Simulation summary

amorphous phase of In-Ga-Zn-O with 3:1:2 cation stoichiometry, O atom (bonded to 2 In and 1 Ga; 2.56 Å from the defect) at an O vacancy holding two H (charge +2; as one H on metal and a hydroxyl; the missing O was bonded to 4 In; nearest metals In at 2.1 Å, In at 2.3 Å, In at 2.3 Å, In at 2.6 Å and Ga at 3.5 Å) by HSE06 on r2SCAN geometries (remark: such values missed their lab check; a learned potential made the glass) → quadrupole coupling C_Q of ¹⁷O 5.48 MHz
Cl dopant at the O site of amorphous In-Ga-O with cation ratio In:Ga = 2:1, Fermi level at E<sub>c</sub>, μ referenced to ½E[Cl<sub>2</sub>] and ½E[O<sub>2</sub>] by HISS (remark: a learned potential made the glass; not checked against measurements; some sites trap no further electrons) → standard deviation over sites of the formation energy (charge +1) 0.33 eV
amorphous phase of In-Ga-Zn-O with 1:2:1 cation stoichiometry, In atom (neighbours O at 2.11, 2.12, 2.17, 2.24 and 2.44 Å; nearest metal Ga at 3.10 Å; 2.47 Å from the defect) at an O vacancy with one H 3.4 Å away (charge 0; as H on metal; the missing O was bonded to 1 In, 2 Ga and 1 Zn; the metals nearest to the vacant site are In at 1.8 Å, Zn at 2.0 Å, Ga at 2.5 Å, Ga at 3.2 Å and Ga at 3.3 Å) by r2SCAN meta-GGA (remark: not checked against measurements; a learned potential made the glass; this method's Ga and In couplings were 30 to 70% too small in two measured radicals; the isotropic part lacks core polarization; this form is never the stable one in HSE06) → isotropic ¹¹⁵In hyperfine coupling 55.3 MHz, principal ¹¹⁵In hyperfine value (smallest in size) 53.8 MHz, principal ¹¹⁵In hyperfine value (middle in size) 54.0 MHz, principal ¹¹⁵In hyperfine value (largest in size) 57.9 MHz
OH-terminated monoclinic HfO<sub>2</sub>(001) (7.6 bridging OH nm⁻²), band of the O-H stretch of hydrogen-bonded OH bonded to two Hf (the lower in wavenumber of 2 such; one mode per cell) at the reacting site after the step O-H* + (O)2HfCl2* → (O)3HfCl* + HCl (earlier: HfCl4 binds at O-H and loses Cl as HCl, then the grafted group loses Cl as HCl to another O-H; one surface proton had also moved), 1.1 nm² supercell by GGA-PBEsol (remark: not checked against measurements; the product may have lower forms) → infrared intensity (per cell, field normal to the surface) 3.9 km/mol
gallium monoarsenide (GaAs), complex of hydrogen in an interstitial position and a nitrogen atom occupying an arsenic lattice site, total magnetic moment 0 μB for q = +1 and 1 μB for q = 0 by HISS (remark: such values missed their lab check) → vertical emission energy if radiative (electron capture at charge +1) 0.15 eV, vertical photoionization energy (electron release from charge 0) 1.03 eV, vertical emission energy if radiative (hole capture at charge 0) 0.69 eV, vertical photoionization energy (hole release from charge +1) 1.57 eV
Al<sub>4</sub>Sb<sub>3</sub>As [P-43m], titanium atom occupying an aluminum lattice site, alloy with ordered site occupancies by DD-RSH-CAM (remark: this method missed its lab check on levels) → emission width at 300 K (hole capture at charge -1) 0.19 eV
Hf [P63/mmc], in shear on (0001) along [2-1-10], other stresses relaxed by r2SCAN meta-GGA (remark: this method missed its lab check) → ideal shear strength (first peak of the true stress) 6.85 GPa, ratio of the ideal strength to the shear modulus 0.110
4H-carborundum [P6<sub>3</sub>mc], complex of a titanium atom occupying a silicon lattice site and a carbon antisite on the silicon site, 4H polytype, charge 0, on the Si site with 4 C at 1.88 to 1.89 Å, atom: C with 4 C at 1.63 to 1.69 Å, part of the defect by r2SCAN ΔSCF (remark: such values missed their lab check) → core-level C 1s binding-energy shift (relative to the mean over C's sites in the perfect crystal) 3.38 eV, initial-state part of the C 1s shift (relative to the mean over C's sites in the perfect crystal) 3.56 eV, final-state (screening) part of the C 1s shift (relative to the mean over C's sites in the perfect crystal) -0.18 eV
antipolar orthorhombic (Pbca) HfO<sub>2</sub> doped with 18.8 cat.% Eu, charge-compensated by oxygen vacancies on 4.69% of the O sites, zero pressure, one Hf<sub>26</sub>Eu<sub>6</sub>O<sub>61</sub> SQS by GGA-PBEsol (remark: not checked against measurements; a more distorted form of the stress-free antipolar phase is lower; 4f levels left out) → computed band gap (counting any defect levels) 3.88 eV
aqueous Ge(OH)F<sub>2</sub>-SiH<sub>3</sub> + F⁻ reaction (Ge–Si cleavage, SiGe cluster model), 3 additional explicit water molecules, 1 M etchant, associative mechanism by B3LYP-D4/C-PCM (remark: this method missed its lab check; ωB97M-V's barriers for Ge and SiGe are far above those from measured etch rates) → Gibbs energy rise at 25 °C (between the two points that set ωB97M-V's barrier) 177.4 kJ/mol
interstitially incorporated Ni in amorphous MgSiO<sub>3</sub>, E<sub>F</sub> = E<sub>g</sub>/2 above the VBM by DD-PBE0 on r2SCAN geometries (remark: not checked against measurements; a learned potential made the glass) → most stable charge state 2 e
alpha-aluminum(III) oxide [R-3c], complex of an aluminum vacancy and a hafnium atom occupying an aluminum lattice site, charge -3, spin 1/2, about C1 symmetry, nucleus: Al with 6 O at 1.81 to 2.00 Å, 3.42 Å from the atom with the most spin by r2SCAN on HSE06 geometries (remark: the sign means little, as η is near 1) → quadrupole coupling eQVzz/h of ²⁷Al 3.23 MHz
a single Ta adatom on Os(0001) by RPBE (remark: the same calculation in r2SCAN+rVV10 missed its lab check on metal adatoms) → adsorption energy from the free atom (negative if bound) -7.375 eV
amorphous HfO2 on amorphous InGaZn4O7, Ga atom (bonded to 3 O at 1.84 to 1.97 Å; 1.5 Å from the defect's centre; 3.8 Å into the amorphous InGaZn4O7 from the interface) at an O vacancy (charge 0; 2.7 Å into the amorphous InGaZn4O7 from the interface) in a stack by HSE06 hybrid DFT (remark: one small model of the interface) → intrinsic-atomic-orbital (IAO) charge of Ga (ground state) 0.26 e
amorphous In-Ga oxide (In:Ga = 3:1), O atom (neighbours In at 2.19 Å (which has 6 O), In at 2.23 Å (6 O), In at 2.29 Å (6 O), In at 2.36 Å (6 O)), defect-free, quenched sample 6, 1 eV broadening, energy scale calibrated to ZnO's measured peak by r2SCAN with half a core hole (remark: such values missed their lab check; a learned potential made the glass) → onset of the O K-edge absorption (where the cross-section reaches 0.25 Mb) 530.90 eV, centroid of the O K-edge absorption (over 528 to 548 eV) 538.12 eV, peak energy of the O K-edge absorption (1st of 5 peaks) 532.4 eV, peak energy of the O K-edge absorption (2nd of 5 peaks) 536.8 eV, peak energy of the O K-edge absorption (3rd of 5 peaks) 538.8 eV, peak energy of the O K-edge absorption (4th of 5 peaks) 542.1 eV
β-ZrF<sub>4</sub> (100) surface, ligand transfer F* + SiCl4 → Cl* + SiFCl3, which hands Cl to a top Zr atom (originally bonded to 6 F; already with 2 Cl in place of as many F), surface unit cell of 1.54 nm² by r2SCAN+rVV10 → Cl-Zr distance at the transition state (a bond that the reaction forms) 2.54 Å, Si-F distance at the transition state (a bond that the reaction forms) 1.73 Å, Si-Cl distance at the transition state (a bond that the reaction breaks) 2.65 Å, F-Zr distance at the transition state (a bond that the reaction breaks, shorter of two) 2.21 Å, F-Zr distance at the transition state (a bond that the reaction breaks, longer of two) 3.64 Å, lower bound on the transition state's imaginary frequency 125 cm-1
diamond cubic Si [Fd-3m], Au on Si's site next to Se on Si's site, charge 0, spin 1/2, about Cs symmetry, nucleus: Si with 4 Si at 2.36 to 2.37 Å, 5.9 Å from the atom with the most spin, mean of 2 alike by r2SCAN on HSE06 geometries (remark: sensitive to the k-mesh) → net spin on the atom (in its Voronoi cell) 0.037 electrons
α-quartz silicon(IV) oxide [P3<sub>2</sub>21], complex of a sulfur atom occupying an oxygen lattice site and a sulfur atom occupying an oxygen lattice site, defect charge +1, electron spin 1/2, point symmetry ~C2 by DD-PBE0 on HSE06 geometries → net spin on all the O atoms 0.08 electrons, net spin on all the S atoms 0.90 electrons, net spin on all the Si atoms 0.02 electrons
amorphous phase of In-Ga-Zn-O with 1:1:4 cation stoichiometry, O atom (bonded to 1 In and 3 Zn at 1.96 to 2.11 Å), defect-free quenched configuration #6 by LAK on r2SCAN geometries (remark: such values missed their lab check; a learned potential made the glass) → quadrupole coupling C_Q of ¹⁷O 3.04 MHz
WO<sub>2</sub>Cl<sub>2</sub>* on CH<sub>3</sub>-precovered Si-terminated t-WSi<sub>2</sub>(112) (4.8 CH<sub>3</sub> per nm²), 1.24 nm² surface supercell by optB88-vdW//rev-vdW-DF2 (remark: the same calculation in rev-vdW-DF2 missed its lab check on clean surfaces; the surface itself rearranges; the layer rearranges into a higher form than its reference, and a lower one may exist; it may split as it lands) → change in adsorption energy from the clean surface (positive if weaker) 1.71 eV
reaction NH<sub>2</sub>* + O* → NH* + OH* on Al/Cu-terminated θ-CuAl<sub>2</sub>(101) by r2SCAN+rVV10//rev-vdW-DF2 (remark: not checked against measurements) → reaction energy (each species adsorbed separately) 0.83 eV
amorphous In-Zn oxide (In:Zn = 1:2), O atom (bonded to 1 In and 3 Zn; 2.73 Å from the defect) at an O vacancy holding one H (charge -1; as H on metal; the missing O was bonded to 2 In and 2 Zn; nearest metals Zn at 1.9 Å, In at 2.1 Å, In at 2.3 Å, Zn at 2.7 Å and Zn at 3.2 Å) by LAK on r2SCAN geometries (remark: such values missed their lab check; a learned potential made the glass; it may ionize in a larger cell; metals trap two of the electrons, and in HSE06 such forms are almost never as stable as charge +1) → quadrupole coupling C_Q of ¹⁷O 1.60 MHz
H diffusion along the coincidence interface of Rh(111) with TiN(001), domain-matched at 16:11 surface unit cells, 4.3° twist, TiN carrying strains of 2.4% and -0.8% by r2SCAN meta-GGA (remark: this method missed its lab check; an idealized interface) → migration barrier of the interstitial H (along [-101]) 0.26 eV, migration barrier of the interstitial H (along [1-21]) 0.26 eV
adsorbate-free β-Ga<sub>2</sub>O<sub>3</sub>(010), C atom (in CHO2; bonded to H and 2 O) of reacted HCOOH (split into CHO2 (on Ga) and H (on O)), adsorbate coverage of 0.73 per nm² by HSE06 ΔSCF on r2SCAN+rVV10 geometries (remark: its lab check passed, but had no case like this; the surface is metastable, as it has a lower form; other products may be lower; less sure, as electrons probably drifted into a level that the hole pulls down) → core-level C 1s binding energy (from the vacuum level of the adsorbate-free surface, calibrated to one measured line) 295.49 eV